tetragonal SrTiO₃, Pd substitutional on Ti, total magnetization (μB): 0 for q = 0, 1 for q = -1; r2SCAN (remark: depends on the cell's size; may include a distortion of the host itself; from an extrapolated curve; such values missed their lab check); reorganization energy in charge state -1, from the optimized geometry of charge state 0 1.02 eV; Huang–Rhys factor on the q = -1 potential energy surface, starting from the q = 0 structure 20
amorphous phase of In-Ga-Zn-O with 1:3:6 cation stoichiometry, Ga atom (with a share of the trapped electrons; neighbours O at 1.88, 1.94, 1.98 and 2.15 Å; nearest metal In at 2.59 Å; 2.0 Å from the defect) at an O vacancy holding one H (charge -1; as H on metal; the missing O was bonded to 1 In, 1 Ga and 2 Zn; nearest metals Zn at 1.9 Å, Zn at 2.0 Å, Ga at 2.0 Å, In at 2.2 Å and Zn at 2.8 Å); LAK on r2SCAN geometries (remark: such values missed their lab check; a learned potential made the glass; it may ionize in a larger cell; metals trap two of the electrons, and in HSE06 such forms are almost never as stable as charge +1); C_Q (e²qQ/h) of ⁷¹Ga -12.4 MHz; quadrupole asymmetry parameter η 0.50
uncovered monoclinic HfO₂ (001), etch step CH2F2(g) → CH2F (on 1 Hf and 1 O) + F (on 2 Hf), with the surface's Hf-O parted (CH2F2 breaking its C-F bond), periodic surface cell, 1.06 nm² in area; r2SCAN+rVV10 (remark: the surface is metastable, as it has a lower form); interatomic F-C distance in the activated complex (bond cleaved by the reaction) 2.14 Å; lower bound on ν‡, the imaginary frequency at the saddle point 350 cm^-1
wurtzite BeO, F substitutional on O adjacent to a F substitutional on O, most stable configuration of each charge state; DD-r2SCAN (remark: not checked against measurements); trace of the relaxation volume tensor for q = -2, E_F at the VBM 17.7 Å3; relaxation volume for q = -2, E_F at the CBM 1.4 Å3; ∂E^f/∂ε_biax, (001) plane, tensile ε > 0, q = -2, E_F = VBM -450 meV/%; dE_f/dε for uniaxial stress ∥ [100] (ε > 0 in tension, q = -2, E_F = E_VBM, min. over orientations) -246 meV/%; max ∂E_form/∂ε for [100] uniaxial stress, tension positive, maximum taken over orientations, charge state q = -2, ε_F = VBM -40 meV/%
alpha-Al₂O₃ (space group R3̄c), Ca substitutional on Al adjacent to a Hf substitutional on Al, charge +2, spin 1, about C1 symmetry, nucleus: Hf with 6 O at 2.00 to 2.08 Å, part of the defect, 5.36 Å from the atom with the most spin; HSE06 (remark: the isotropic part lacks core polarization); A_iso(¹⁷⁷Hf) -0.18 MHz; dipolar ¹⁷⁷Hf hyperfine coupling constant T (A∥ = a_iso + 2T) 0.02 MHz
gas-phase ligand-exchange reaction PtH(CH₃)(CO)₂ + SiH₄ → PtH₂(CO)₂ + SiH₃CH₃; ωB97M-V//ωB97X-D3(BJ) (remark: not checked against measurements); enthalpy of reaction at 298 K -51.5 kJ/mol; ΔG of reaction at 100 °C and 1 bar -54.9 kJ/mol; ΔG of reaction at 200 °C and 1 bar -56.3 kJ/mol; ΔG of reaction at 300 °C and 1 bar -57.9 kJ/mol; ΔG of reaction at 400 °C and 1 bar -59.6 kJ/mol
hydroxylated (101) face of α-cristobalite SiO₂ with 4.9 OH nm⁻² present as single silanols, those unreacted O-H bonds that were held in place (1 per cell) around the step O-MoOCl3* + H2O → O-MoOCl2(OH)* + HCl (earlier: MoOCl4 binds at O-H and loses Cl as HCl), computational cell 1.6 nm² in area; finite-field PBEsol (remark: not checked against measurements; the product may have lower forms; each bond is taken as a local mode); sum of the infrared intensities of their stretching vibrations after the step, for light polarized along the surface normal 3 km/mol
elementary reaction SiH₃CH₃* → SiH₂CH₃* + H* on the Si-terminated (111) surface of C54-phase TiSi₂ at a preadsorbed I coverage of 5.9 nm⁻², slab area 1.36 × 10⁻¹⁴ cm² per cell; harmonic transition-state theory on RPBE//rev-vdW-DF2 (remark: the surface itself rearranges; the layer has a lower arrangement that the search missed; the layer rearranges into a higher form than its reference, and a lower one may exist); log10 of the reverse rate coefficient in s⁻¹ per surface site at 300 °C, for unit coverages of the reacting species 9.7
adsorbate-free Y₂O₃(111) in the bixbyite structure, surface Y atom (bonded to 5 O, and to O of the adsorbate; 0.8 Å below the adsorbate-free surface's top heavy atom; one of 2 alike) beside reacted MeOH (split into CH3O (on Y) and H (on O)), at a coverage of 0.52/nm²; HSE06 ΔSCF on r2SCAN+rVV10 geometries (remark: its lab check passed, but had no case like this; other products may be lower; less sure for a transition metal in a compound); Y 3d5/2 relative binding energy (substrate line set to zero) 0.31 eV
one Sb adatom on H-terminated Ru(0001) with H in every fcc hollow; rev-vdW-DF2 (remark: not checked against measurements); adatom adsorption energy, E_ads = E(slab+atom) − E(slab) − E(atom) -3.400 eV
Ga-Zn-O in the amorphous phase (Ga:Zn at. ratio 5:1), Ga atom (neighbours O at 1.87, 1.87 and 1.95 Å; H at 1.57 Å; nearest metal Ga at 3.01 Å; 1.57 Å from the defect) at an O vacancy holding two H (charge +2; as one H on metal and a hydroxyl; the missing O was bonded to 2 Ga and 1 Zn; nearest metals Ga at 1.8 Å, Ga at 2.1 Å, Zn at 2.5 Å, Ga at 2.9 Å and Ga at 3.1 Å); HSE06 ΔSCF on r2SCAN geometries (remark: not checked against measurements; a learned potential made the glass; without the cell's charged background, about 0.2 eV higher per unit of positive charge); Ga 2p binding energy relative to the average for gallium in the defect-free film 0.53 eV
bare InAs(110), band of the symmetric C-H stretch of CH3 bonded to Si (3 modes per cell) at the reacting site after the step SiMe3(NMe2) → SiMe3* + NMe2*, 1.6 nm² cell; PBEsol (remark: not checked against measurements; the product may have lower forms; rough, from few k-points); absolute IR intensity A per cell (E ∥ surface, both directions summed) 56 km/mol